DFT results

Task: estimate the r2SCAN+rVV10 result for rhombohedral Bi₃AsTe₃S₃ (space group R3m).
Answer: formation energy -0.3 eV per atom

Q: What does r²SCAN give for KCuTe2 (space group P4/nmm)?
A: The net magnetic moment is 0.0 μB per atom.

Task: estimate the r2SCAN+rVV10 result for the (0001) surface of TiRh3Zn2 (space group P-3m1).
Answer: surface energy 2.5 J/m²

Task: estimate the HSE06 result for PoO2 (space group Pbca).
Answer: net magnetic moment 0.0 μB per atom

Q: What does r²SCAN give for a neutral Ba vacancy in Ba3Nb2O2(PO4)4 (space group P-1) (Ba-rich)?
A: The formation energy is 11.7 eV.

Task: estimate the r2SCAN+rVV10 result for a neutral Ag vacancy in AgAlTeS (space group Cc) (Ag-rich).
Answer: formation energy 0.8 eV

Task: estimate the PBEsol result for tetragonal ordered Hg₀.₅Cd₀.₅Te (space group P-4m2).
Answer: formation energy -0.3 eV per atom

Task: estimate the r²SCAN result for the (11-23) rhombohedral Mg₂PtCu₃ surface (space group R-3m).
Answer: work function 4.2 eV

When NaNbO3 (orthorhombic, Pbcm) is measured, the formation enthalpy is -1287 kJ/mol, or -2.668 eV/atom (298 K).
Q: What does r²SCAN give for Q-phase NaNbO₃?
A: The formation energy is -2.7 eV per atom.

Task: estimate the r²SCAN result for the (013) surface of CdSiAsP (space group I212121).
Answer: surface energy 0.8 J/m²

Q: What does r2SCAN+U+rVV10 give for triclinic ZnNi₉O₁₀ (space group P-1)?
A: The volume is 9 Å³ per atom.

Task: estimate the r²SCAN result for tetragonal Sc₄GaS₃ (space group I4/mmm).
Answer: bulk modulus 94 GPa